Calculated properties

- SrMg3Rh2 intermetallic (P6/mmm, hexagonal): r²SCAN unscreened free-electron (Drude) plasma energy 3.86 eV, smallest principal value of unscreened ħω_p 2.84 eV, lowest plasmon excitation energy 6.65 eV, negative of the ratio of the real to the imaginary part of the permittivity at 633 nm 0.18, percentage of solar radiation absorbed by an opaque slab 40 %, light transmittance τv of a 10 nm layer 33 %
- Co5Pt4 (I4/mmm): r²SCAN unscreened free-electron (Drude) plasma energy 5.33 eV, negative of the ratio of the real to the imaginary part of the permittivity at 633 nm 0.45, percentage of solar radiation absorbed by an opaque slab 30 %, light transmittance τv of a 10 nm layer 17 %, hyperbolic bandwidth 0.00 eV, interband ε2 averaged over 800–2500 nm 59
- Sc7Co2S2 (scandium cobalt sulfide) (Imm2, orthorhombic): r²SCAN unscreened free-electron (Drude) plasma energy 1.43 eV, smallest principal value of unscreened ħω_p 0.93 eV, lowest plasmon excitation energy 10.79 eV, percentage of solar radiation absorbed by an opaque slab 49 %, light transmittance τv of a 10 nm layer 29 %, hyperbolic bandwidth 0.00 eV
- NdZnSn intermetallic (P63/mmc, hexagonal): r²SCAN unscreened free-electron (Drude) plasma energy 2.14 eV, smallest principal value of unscreened ħω_p 1.42 eV, lowest plasmon excitation energy 13.13 eV, percentage of solar radiation absorbed by an opaque slab 48 %, light transmittance τv of a 10 nm layer 25 %, hyperbolic bandwidth 0.04 eV
- Ca2AuGa7 intermetallic (P4mm, tetragonal): r²SCAN unscreened free-electron (Drude) plasma energy 4.95 eV, smallest principal value of unscreened ħω_p 1.96 eV, lowest plasmon excitation energy 13.12 eV, negative of the ratio of the real to the imaginary part of the permittivity at 633 nm 0.08, percentage of solar radiation absorbed by an opaque slab 37 %, light transmittance τv of a 10 nm layer 16 %
- La2Zn4Ga3Ge (P-4m2): r²SCAN unscreened free-electron (Drude) plasma energy 3.99 eV, smallest principal value of unscreened ħω_p 3.32 eV, lowest plasmon excitation energy 13.35 eV, percentage of solar radiation absorbed by an opaque slab 38 %, light transmittance τv of a 10 nm layer 18 %, hyperbolic bandwidth 0.00 eV
- Ca8Pt2Au3 intermetallic (Cmmm, orthorhombic): r²SCAN unscreened free-electron (Drude) plasma energy 2.64 eV, lowest plasmon excitation energy 10.48 eV, negative of the ratio of the real to the imaginary part of the permittivity at 633 nm 1.1, percentage of solar radiation absorbed by an opaque slab 36 %, light transmittance τv of a 10 nm layer 49 %, hyperbolic bandwidth 0.00 eV
- Sc5RuIn4 intermetallic (P4/mmm, tetragonal): r²SCAN unscreened free-electron (Drude) plasma energy 3.57 eV, smallest principal value of unscreened ħω_p 3.11 eV, lowest plasmon excitation energy 12.80 eV, percentage of solar radiation absorbed by an opaque slab 46 %, light transmittance τv of a 10 nm layer 23 %, hyperbolic bandwidth 0.00 eV
- CaRhCu4 intermetallic (F-43m, cubic): r²SCAN unscreened free-electron (Drude) plasma energy 3.52 eV, lowest plasmon excitation energy 8.84 eV, negative of the ratio of the real to the imaginary part of the permittivity at 633 nm 0.48, percentage of solar radiation absorbed by an opaque slab 35 %, light transmittance τv of a 10 nm layer 21 %, interband ε2 averaged over 800–2500 nm 49
- WNi6Zn (P4/mmm): r²SCAN unscreened free-electron (Drude) plasma energy 2.21 eV, smallest principal value of unscreened ħω_p 2.12 eV, negative of the ratio of the real to the imaginary part of the permittivity at 633 nm 0.23, percentage of solar radiation absorbed by an opaque slab 34 %, light transmittance τv of a 10 nm layer 13 %, interband ε2 averaged over 800–2500 nm 59
- BaAuGe3 (I4mm): r²SCAN unscreened free-electron (Drude) plasma energy 4.89 eV, smallest principal value of unscreened ħω_p 2.42 eV, lowest plasmon excitation energy 11.97 eV, negative of the ratio of the real to the imaginary part of the permittivity at 633 nm 0.06, percentage of solar radiation absorbed by an opaque slab 41 %, light transmittance τv of a 10 nm layer 23 %
- Zr6Bi2P (zirconium bismuth phosphide) (P-62m, hexagonal): r²SCAN unscreened free-electron (Drude) plasma energy 2.23 eV, smallest principal value of unscreened ħω_p 1.96 eV, lowest plasmon excitation energy 17.52 eV, negative of the ratio of the real to the imaginary part of the permittivity at 633 nm 0.06, percentage of solar radiation absorbed by an opaque slab 45 %, light transmittance τv of a 10 nm layer 25 %